According to N12, As(Ge) (9-fold site) in tetragonal Ge₃Sr₅ (I4/mcm) (1 of 12 replaced) has a DOS near EF (about ±0.4 eV) of 0.502 states/eV per atom.

At the MVS level, neutral V(Ta) in cubic Ni₄RhTa (F4̄3m) (supercell size: 24 atoms) shows a DOS near EF (about ±0.4 eV) of 1.204 states/eV per atom, a spin polarization near EF of -59.28 %, a total spin magnetic moment of the cell of 9.161 μB and a largest atomic spin magnetic moment of 0.539 μB.

At the DFT-LDA level, tetragonal FeIn₂Rh₄Zn (P4/mmm) shows a DOS near EF (about ±0.4 eV) of 0.593 states/eV per atom, a spin polarization near EF of -52.47 % and a largest atomic spin magnetic moment of 3.135 μB.

At the MS0 level, Mg(Nb) in Heusler AlNbRu₂ (1 of 8 replaced) shows a DOS near EF (about ±0.4 eV) of 0.412 states/eV per atom.

According to OFR2, neutral Bᵢ in tetragonal BCrZr (P4/nmm) (supercell size: 24 atoms) has a DOS near EF (about ±0.4 eV) of 0.496 states/eV per atom.

At the r2SCAN meta-GGA level, a neutral Ti-on-Al antisite (site 3 of 3) in TiCo3Al2 (Cmmm) (36-atom cell) shows a DOS near EF (about ±0.4 eV) of 0.352 states/eV per atom, a spin polarization near EF of 61.53 %, a total spin magnetic moment of the cell of 7.661 μB and a largest atomic spin magnetic moment of 0.808 μB.

At the HSE06 hybrid DFT level, monoclinic Ge₂PSbTe₆ (Pm) shows a DOS near EF (about ±0.4 eV) of 0.354 states/eV per atom.

According to DFT (PBEsol), orthorhombic Cd₂Mn₃Sc₂Zn₂ (Fmm2) has a DOS near EF (about ±0.4 eV) of 0.787 states/eV per atom and an enthalpy of mixing ΔH_mix from the Fmmm end members Sc₂Mn₃Zn₄ and Sc₂Mn₃Cd₄ of 1.187 meV atom⁻¹.

According to DFT-LDA, O(S) (site 3 of 4) in orthorhombic MoS₈Ta₂W (Imm2) (1 of 16 replaced) has a DOS near EF (about ±0.4 eV) of 0.316 states/eV per atom.

At the r2SCAN meta-GGA level, Sb(Mn) in cubic Co₂GeMn (Fm3̄m) (1 of 8 replaced) shows a DOS near EF (about ±0.4 eV) of 0.333 states/eV per atom, a spin polarization near EF of 58.20 %, a total spin magnetic moment of the cell of 38.19 μB and a largest atomic spin magnetic moment of 3.393 μB.

According to r2SCAN+D3(BJ)+SOC, P substituting for N (site 3 of 3) in Hf3Zr2TiN6 (P-3m1) (1 in 24) has a DOS near EF (about ±0.4 eV) of 0.318 states/eV per atom.

According to r2SCAN meta-GGA, a neutral Rh vacancy in Ca2Rh3Zn (R-3m) (24-atom cell) has a DOS near EF (about ±0.4 eV) of 0.698 states/eV per atom.

At the r2SCAN meta-GGA level, Nb substituting for Sc in ScCu5Sn2 (P4/mmm) (1 in 4) shows a DOS near EF (about ±0.4 eV) of 0.291 states/eV per atom.

According to r2SCAN meta-GGA, hexagonal B₈V₃W (P6/mmm) has a DOS near EF (about ±0.4 eV) of 0.400 states/eV per atom and an enthalpy of mixing ΔH_mix from the P6/mmm end members VB₂ and WB₂ of -13.01 meV atom⁻¹.

According to HISS, As(Sn) in orthorhombic Ag₂HgLa₄Sn (Pmmm) (1 of 4 replaced) has a DOS near EF (about ±0.4 eV) of 0.700 states/eV per atom.

At the SOGGA level, orthorhombic Ag₂Ba₃CuIn₃Mg₆ (Fmm2) shows a DOS near EF (about ±0.4 eV) of 0.663 states/eV per atom.